An O atom (bonded to 1 In, 1 Ga and 2 Zn; 2.71 Å from the defect) at an O vacancy holding one H (charge +1; as H on metal; the missing O was bonded to 3 In; nearest metals In at 2.1 Å, In at 2.2 Å, In at 2.6 Å, Zn at 3.3 Å and Zn at 3.5 Å) in amorphous multicomponent oxide with In, Ga and Zn cations in a mole ratio of 3:1:2 was studied in HSE06 on r2SCAN geometries (remark: such values missed their lab check; a learned potential made the glass; the sign means little, as η is near 1), where its oxygen-17 quadrupolar coupling C_Q equals -3.89 MHz. Within HSE06 on r2SCAN geometries, a Zn atom (neighbours O at 1.93, 1.99 and 2.01 Å; nearest metal Zn at 2.69 Å; 2.11 Å from the defect) at an O vacancy holding one H (charge 0; as H on metal; the missing O was bonded to 1 Ga and 2 Zn; nearest metals Ga at 1.8 Å, Zn at 1.9 Å, Zn at 2.1 Å, Zn at 3.0 Å and Ga at 3.4 Å) in amorphous oxide of Ga and Zn in the atomic ratio 1:2 (remark: a learned potential made the glass; this form is never the stable one in HSE06) is found to have a N<sub>s</sub>↑ − N<sub>s</sub>↓ in the atom's PAW sphere of 0.029 electrons, a p contribution to the atom's net spin in its projector augmented-wave (PAW) sphere of 0.043 electrons and an atomic d spin population ρ<sub>d</sub> within the PAW radius of 0.019 electrons. Within PBE0-D3(BJ)//ωB97X-D3(BJ), gaseous W(NtBu) (name: (tert-butylimido)tungsten) (remark: not checked against measurements) is found to have an IE_v of 6.37 eV, an IE_ad of 6.36 eV, a vertical electron affinity (VEA) of 0.50 eV, an adiabatic electron affinity (EA_a) of 0.60 eV and a negative-ion vertical detachment energy of 0.89 eV. An ordered monolayer of the carboxylic acid C13H26O2 (R-COOH → RCOO* + ½ H2, R = dodecyl) on bare Ru(0001) (3.97 molecules per nm², 1 per cell) was studied in optB88-vdW on rev-vdW-DF2 geometries (remark: not checked against measurements), where its monolayer formation energy per molecule from the uncoated substrate and the vapor (negative values favorable) equals -2.72 eV. Within transition-state theory on ωB97M-V//r2SCAN+rVV10, the reaction [C2H3O2]* + Ru(dmpd)2 → dmpd* + [C2H3O2]Ru(dmpd) (Ru(dmpd)2 = bis(2,4-dimethylpentadienyl)ruthenium) at a full inhibitor layer of acetic acid (bound by AcOH + OH* → C2H3O2* + H2O; 0.7 per nm²) on methylated a-SiO<sub>2</sub> (SiOCH model) with 2.8 Si-CH<sub>3</sub> and 1.4 OH per nm² (1.45 nm² supercell, gas pressure 10 Pa) (remark: not checked against measurements; a higher saddle may lie on the way; a spectator ligand has slipped on or left its metal; from a constrained structure, not a true saddle; one patch of a glass that a learned potential made; the by-product is still bonded; the slab may have a lower form; with estimated vibrations) is found to have a log10 of net reaction events per site per second at 150 °C, disregarding competing reactions of -39.2, a log10 of net reaction events per site per second at 250 °C, disregarding competing reactions of -31.8 and a log10 of net reaction events per site per second at 350 °C, disregarding competing reactions of -26.8. Within ωB97X-D3(BJ), gaseous Sn(OtBu)2⁺ (doublet, cation of: bis(tert-butoxo)tin) is found to have a Hirshfeld partial charge on tin of 0.68 e, a least positive Hirshfeld charge on one tert-butoxo ligand of -0.05 e, a most positive Hirshfeld charge on one tert-butoxo ligand of 0.36 e, a Hirshfeld N<sub>α</sub> − N<sub>β</sub> for the Sn atom of 0.02, a lowest Hirshfeld spin population on one tert-butoxo ligand of 0.01 and a highest Hirshfeld spin population on one tert-butoxo ligand of 0.97. Within r2SCAN + Boltzmann transport with a constant mean free path, intermetallic KNi<sub>2</sub>In<sub>9</sub> (#191) (cell and coordinates from the r²SCAN meta-GGA) (remark: this method missed its lab check; the bands' parts of the mean Hall coefficient nearly cancel, so unequal scattering could change even its sign) is found to have a n<sub>H</sub>(295 K) from the magnitude of the mean Hall coefficient of 9.72 ×10²² cm⁻³ and a Hall mobility at 295 K divided by the mean free path in nm of 0.279 cm²/Vs. Within DFT (r2SCAN), an O atom (bonded to 2 In and 1 Zn; 3.62 Å from the defect) at interstitial H (charge +1; as a hydroxyl; nearest metals Ga at 2.4 Å, Zn at 2.4 Å, Zn at 2.6 Å, Ga at 3.2 Å and Zn at 3.4 Å) in amorphous multicomponent oxide with In, Ga and Zn cations in a mole ratio of 1:3:6 (remark: such values missed their lab check; a learned potential made the glass) is found to have an oxygen-17 quadrupolar coupling C_Q of 5.98 MHz and an EFG asymmetry parameter η of 0.49. (cyclopentadienyl)tris(dimethylamido)hafnium adsorbed on a full inhibitor layer of pyrrole (bound by pyrrole + OH* → C4H4N* + H2O; 3.3 per nm²), less one molecule per cell, on a-HfO<sub>2</sub> slab with 6.7 surface OH per nm² (surface cell area 1.19 nm²) was studied in ωB97M-V//r2SCAN+rVV10 (remark: not checked against measurements; one patch of a glass that a learned potential made), where its energy of molecular adsorption, with negative values meaning bound equals -1.50 eV. The reaction Al(CH3)3(g) → Al(CH3)2* + CH3* (dissociative adsorption; Al(CH3)2 goes to the C atom and CH3 to the Si atom) at an atom of a step's edge and a top atom bonded to it (bare C and bare Si) on otherwise H-terminated 4H-SiC(0001) with bilayer steps (2.62 nm² supercell) was studied in r2SCAN+rVV10, where its d_Al-C (new bond, final state) equals 2.02 Å and its d_C-Si (new bond, final state) equals 1.88 Å. the surface reaction CH<sub>2</sub>CH_ads → C<sub>2</sub>H<sub>2</sub>_ads + H_ads on CoAl(110), Al/Co termination was studied in rev-vdW-DF2 (remark: not checked against measurements), where its reaction energy with each species adsorbed separately equals -0.78 eV. Zr_i in amorphous WN (optimized from starting points in the largest free-volume pockets, avg. over sites) was studied in DFT (r2SCAN) (remark: a learned potential made the glass), where its q<sub>Bader</sub>(Zr) at the energy minimum equals 2.08 e, its Bader volume of Zr at rest equals 11.9 Å3, its magnetic moment of Zr at its equilibrium site equals 0.0 μ_B and its shortest Zr–X distance (X = any atom), relaxed geometry equals 2.14 Å.